compound  space group  theory  average nearest-neighbor distance at the 6-coordinate La site [Å]
La4PAsBiSb  P2/m  DFT-r2SCAN  3.187
LaWN3 (lanthanum tungsten nitride)  P2_1/m  DFT-PBEsol  2.502
SrCuLaSe3  P2_1/m  DFT-r2SCAN  3.003